monoclinic Fe12CN2(110) surface [C2/c]; DFT-r2SCAN; work function: 3.98 eV
orthorhombic Zn2Be2Se3S [Pmn21]; DFT-r2SCAN; total magnetic moment per atom: 0.00 μB/atom
cubic intermetallic LiIrAl2 [Fm-3m]; DFT-r2SCAN; E_f: -0.78 eV per atom
triclinic potassium iridium oxide (K3IrO5) [P1]; DFT-r2SCAN; compression modulus: 31 GPa